Simulation summary

low-density a-InGaZnO4 (ρ = 5.53 g/cm³), Zn atom (bonded to 3 O; 3.13 Å from the defect) at an O vacancy (charge +2; the missing O was bonded to 1 Ga and 3 Zn; nearest metals Ga at 2.3 Å, Zn at 2.6 Å, Zn at 3.1 Å, Zn at 3.5 Å and Ga at 3.6 Å) by LAK on r2SCAN geometries (remark: such values missed their lab check; a learned potential made the glass) → C_Q(⁶⁷Zn) 49.4 MHz
amorphous In-Ga-Zn-O (In:Ga:Zn = 1:1:2), Zn atom (bonded to 4 O at 1.90 to 2.12 Å), pristine structure from quench run 3 by r2SCAN (remark: such values missed their lab check; a learned potential made the glass) → C_Q(⁶⁷Zn) -23.7 MHz, EFG tensor asymmetry 0.51
In-Zn-O in the amorphous phase (In:Zn at. ratio 1:3), Zn atom (bonded to 4 O; 3.62 Å from the defect) at interstitial H (charge +1; as a hydroxyl; nearest metals Zn at 2.5 Å, Zn at 2.5 Å, Zn at 2.6 Å, Zn at 2.6 Å and Zn at 2.6 Å) by LAK on r2SCAN geometries (remark: such values missed their lab check; a learned potential made the glass; includes a lasting rearrangement of the glass) → C_Q(⁶⁷Zn) -11.3 MHz
amorphous Ga-Zn oxide (Ga:Zn = 1:2), Zn atom (bonded to 4 O; 3.58 Å from the defect) at interstitial H (charge -1; as H on metal; nearest metals Zn at 1.6 Å, Zn at 1.6 Å, Zn at 2.6 Å, Zn at 2.8 Å and Zn at 3.5 Å) by r2SCAN (remark: such values missed their lab check; a learned potential made the glass; usually not the lowest form at this charge; includes a lasting rearrangement of the glass) → C_Q(⁶⁷Zn) -22.3 MHz, EFG tensor asymmetry 0.88
amorphous In-Ga-Zn-O (In:Ga:Zn = 1:3:6), Zn atom (bonded to 4 O; to 5 O without the defect; 2.88 Å from the defect) at an O vacancy holding one H (charge -1; as H on metal; the missing O was bonded to 2 Ga and 2 Zn; nearest metals Ga at 1.8 Å, Ga at 2.2 Å, Zn at 2.4 Å, Zn at 2.6 Å and Zn at 2.9 Å) by LAK on r2SCAN geometries (remark: such values missed their lab check; a learned potential made the glass; metals trap two of the electrons, and in HSE06 such forms are almost never as stable as charge +1) → C_Q(⁶⁷Zn) 34.3 MHz
amorphous In-Zn oxide (In:Zn = 1:1), Zn atom (bonded to 4 O; 2.25 Å from the defect) at an O vacancy holding one H (charge -1; as H on metal; the missing O was bonded to 4 In; nearest metals In at 1.9 Å, In at 2.1 Å, In at 2.3 Å, In at 2.6 Å and Zn at 3.1 Å) by LAK on r2SCAN geometries (remark: such values missed their lab check; a learned potential made the glass; it may ionize in a larger cell; metals trap two of the electrons, and in HSE06 such forms are almost never as stable as charge +1) → C_Q(⁶⁷Zn) 16.2 MHz
amorphous In-Ga-Zn-O (In:Ga:Zn = 2:1:1), Zn atom (bonded to 4 O; 3.07 Å from the defect) at interstitial H (charge -1; as a hydroxyl; nearest metals Zn at 2.5 Å, Ga at 2.8 Å, In at 2.8 Å, In at 3.0 Å and In at 3.0 Å) by r2SCAN (remark: such values missed their lab check; a learned potential made the glass; it may ionize in a larger cell; metals trap two of the electrons, and in HSE06 such forms are almost never as stable as charge +1) → C_Q(⁶⁷Zn) 25.3 MHz, EFG tensor asymmetry 0.40
amorphous In-Zn oxide (In:Zn = 1:5), Zn atom (bonded to 4 O; 3.45 Å from the defect) at interstitial H (charge +1; as a hydroxyl; nearest metals Zn at 2.5 Å, Zn at 2.5 Å, Zn at 2.5 Å, Zn at 2.6 Å and Zn at 2.7 Å) by HSE06 on r2SCAN geometries (remark: such values missed their lab check; a learned potential made the glass) → C_Q(⁶⁷Zn) -25.6 MHz
amorphous In-Ga-Zn-O (In:Ga:Zn = 3:1:2), Zn atom (bonded to 4 O at 1.91 to 1.98 Å), pristine structure from quench run 7 by LAK on r2SCAN geometries (remark: such values missed their lab check; a learned potential made the glass) → C_Q(⁶⁷Zn) 14.5 MHz
amorphous In-Ga-Zn oxide (In:Ga:Zn = 1:3:2), Zn atom (bonded to 4 O at 1.93 to 2.05 Å) (the higher in coupling of 2 such), defect-free, quenched sample 2 by r2SCAN (remark: such values missed their lab check; a learned potential made the glass) → C_Q(⁶⁷Zn) 25.4 MHz, EFG tensor asymmetry 0.67
Ga-Zn-O in the amorphous phase (Ga:Zn at. ratio 1:1), Zn atom (bonded to 4 O; to 5 O without the defect; 3.64 Å from the defect) at an O vacancy (charge +2; the missing O was bonded to 1 Ga and 3 Zn; nearest metals Zn at 2.0 Å, Zn at 2.3 Å, Zn at 2.5 Å, Ga at 3.2 Å and Ga at 3.2 Å) by HSE06 on r2SCAN geometries (remark: such values missed their lab check; a learned potential made the glass; includes a lasting rearrangement of the glass) → C_Q(⁶⁷Zn) 21.5 MHz
amorphous Ga-Zn oxide (Ga:Zn = 1:5), Zn atom (bonded to 3 O and 1 H; to 4 O without the defect; 1.77 Å from the defect) at an O vacancy holding two H (charge +2; as one H on metal and a hydroxyl; the missing O was bonded to 4 Zn; nearest metals Zn at 2.1 Å, Zn at 2.2 Å, Zn at 2.3 Å, Zn at 2.8 Å and Zn at 3.7 Å) by r2SCAN (remark: such values missed their lab check; a learned potential made the glass) → C_Q(⁶⁷Zn) -21.7 MHz, EFG tensor asymmetry 0.15
amorphous In-Ga-Zn-O (In:Ga:Zn = 2:2:1), Zn atom (bonded to 4 O at 1.94 to 2.10 Å), pristine structure from quench run 1 by HSE06 on r2SCAN geometries (remark: such values missed their lab check; a learned potential made the glass; the sign means little, as η is near 1) → C_Q(⁶⁷Zn) -12.1 MHz
amorphous In-Ga-Zn-O (In:Ga:Zn = 1:1:4), Zn atom (bonded to 4 O; 2.28 Å from the defect) at an O vacancy holding two H (charge +2; as one H on metal and a hydroxyl; the missing O was bonded to 4 Zn; nearest metals Zn at 2.0 Å, Zn at 2.3 Å, Zn at 2.3 Å, Zn at 2.3 Å and Zn at 3.5 Å) by r2SCAN (remark: such values missed their lab check; a learned potential made the glass) → C_Q(⁶⁷Zn) 37.7 MHz, EFG tensor asymmetry 0.14